DFT results

ordered Hf0.5Zr0.5GeO4 (I-4, no. 82), neutral Ge vacancy (V_Ge) (site 2 of 2), 24-atom cell, from the pure elements by PBEsol -> formation energy 11.30 eV
chalcopyrite CuGaSe2 (I-42d), Ge substituting for Ga, 1 in 8 by PBE -> lattice constant a 5.704 Å, lattice constant c 11.34 Å, mean distance from the doped site to its 4 nearest neighbours 2.579 Å, change in volume per atom 0.965 %
Ca3H2I4(100) surface (I4/mmm, no. 139), 17.9 Å film by PBEsol -> surface energy 0.14 J/m2
BiLi9Sb2 (Immm, no. 71) by WC (remark: doubtful: it includes the strain energy of another functional's geometry) -> formation energy -0.63 eV/atom
ordered Ge0.75Si0.25 (P3m1, no. 156), neutral Ge vacancy (V_Ge) (site 6 of 6), 32-atom cell, Ge-rich by MS2 (remark: doubtful) -> formation energy 2.66 eV
BeO2Zn(110) surface (I-42d, no. 122), 7.5 Å film by PBEsol -> ionization potential 6.32 eV
As2Cd (I4122, no. 98), Ga dopant on a Cd site (Ga_Cd), 1 in 8 by PBE+D3(BJ) (remark: doubtful: it includes the strain energy of another functional's geometry) -> substitution energy 0.20 eV
ordered Si0.5Ge0.5O2 (Cmmm, no. 65), neutral Ge vacancy (V_Ge), 24-atom cell by LDA (remark: doubtful) -> net spin moment of the cell 0.446 μB, largest spin moment on one atom 0.058 μB
PtS2Se4Sn2Te2Zr, nanosheet by optB88-vdW (remark: doubtful) -> ionization potential 5.23 eV
MgCdZn3O5 (R3m), Ga substituting for Cd, 1 in 4 by PBE -> substitution energy -1.77 eV
Zr3Ge3N8 (R3), neutral N vacancy (next to 3 Ge), 28-atom cell by PBE (remark: doubtful) -> net spin moment of the cell 0.097 μB, largest spin moment on one atom 0.004 μB
Ti2IrNiGe2 (Pmn21), (100) surface, 5.8 Å film by PET-OMat-S (machine-learned potential) -> surface energy 1.89 J/m2
ordered PdGe0.5Si0.5(100) surface (Pmn21, no. 31), 3.5 Å film by PET-OMAD-S (machine-learned potential) -> surface energy 1.29 J/m2
corundum-type In2O3(0001) surface, 7.4 Å film by PBEsol (remark: doubtful: it includes the strain energy of another functional's geometry) -> surface energy 1.02 J/m2
Te2Zr (P-3m1, no. 164) by PBE -> density of states within about 0.2 eV of the Fermi level 0.328 states/eV per atom, mean Fermi velocity 5.355 10⁵ m/s
BiSe4V (P2/m, no. 10), nanosheet, 2 layers by PBE+D3(BJ) (remark: doubtful: the cells may differ in a second way, such as a distortion that only some of them made, so their differences needn't come from the stated change) -> cleavage energy 0.52 J/m2
CdHfO3 (C2/m), (001) surface, 21.2 Å film by PBE -> electron affinity 3.65 eV
O4ScTa (C2/c, no. 15), La dopant on a Sc site (La_Sc), 1 in 4 by SevenNet-l3i5 (machine-learned potential) -> substitution energy 0.01 eV
ReS4Sn, nanosheet by PBE (remark: doubtful) -> work function 5.53 eV
HfO6RuSr2 (C2/m, no. 12), N dopant on an O site (N_O) (5-fold site), 8.33% N by PBEsol -> density of states within about 0.4 eV of the Fermi level 0.394 states/eV per atom, spin polarisation near the Fermi level -19.15 %, net spin moment of the cell 2.073 μB, largest spin moment on one atom 1.313 μB
SbScSeTe2 (R3m, no. 160), neutral Se vacancy (V_Se), 35-atom cell, from the pure elements by LDA (remark: doubtful: it includes the strain energy of another functional's geometry) -> formation energy 4.16 eV
BiSbSe2Te (R3m, no. 160), nanosheet, 3 layers by LDA -> electron affinity 5.08 eV
ordered Sc0.6Al0.4N (C2/m, no. 12), Y dopant on a Sc site (Y_Sc) (site 2 of 2), 1 in 9 by MACE-MPA-0 (machine-learned potential) -> substitution energy 1.24 eV
Al2As3Ga(100) surface (I-4m2, no. 119), 8.0 Å film by HSE06 -> calculated band gap 1.77 eV